Simulation summary

At the RPBE level, GB diffusion of Mn in the Σ5 (210)[001] symmetric tilt GB of fcc Rh (remark: the same calculation in r2SCAN missed its lab check) shows an energy of the substitutional Mn above the most stable state of Mn there of 0.00 eV, an energy of the pair of substitutional Mn and a vacancy on Rh sites above the most stable state of Mn there of 0.93 eV and an energy of the Mn interstitial or interstitialcy above the most stable state of Mn there of 0.64 eV.
At the DFT (r2SCAN) level, Mn diffusion along the Σ13 (431)[-111] symmetric tilt grain boundary in fcc Cu (remark: this method missed its lab check) shows an energy of the substitutional Mn above the most stable state of Mn there of 0.00 eV, an energy of the pair of substitutional Mn and a vacancy on Cu sites above the most stable state of Mn there of 0.13 eV and an energy of the Mn interstitial or interstitialcy above the most stable state of Mn there of 0.22 eV.
At the RPBE level, Mn diffusion in bulk hcp Ru (remark: the same calculation in r2SCAN missed its lab check) shows an energy of the substitutional Mn above the most stable state of Mn there of 0.00 eV and an energy of the pair of substitutional Mn and a vacancy on Ru sites above the most stable state of Mn there of 2.65 eV.
At the DFT (PBEsol) level, Mn diffusion along the coincidence interface of Cu(111) with bcc Ta(110) (coincidence lattice with 14:10 surface cells, θ = 10.2°, ε(Ta) = 3.1%, -2.7%) (remark: the same calculation in r2SCAN missed its lab check; an idealized interface) shows an energy of the substitutional Mn above the most stable state of Mn there of 0.00 eV, an energy of the pair of substitutional Mn and a vacancy on Cu sites above the most stable state of Mn there of 0.58 eV and an energy of the Mn interstitial or interstitialcy above the most stable state of Mn there of 1.74 eV.